First-principles data

- O interstitial close to the Si(001)/HfSiO4 interface, 7.8 Å into the Si from interface 2, the lower (001) face of Si against HfSiO4, bonded to 2 Si at charge 0: HSE06 hybrid DFT (remark: one site in one model; shallow levels aren't counted) stable charge state throughout the Si band gap 0.00 e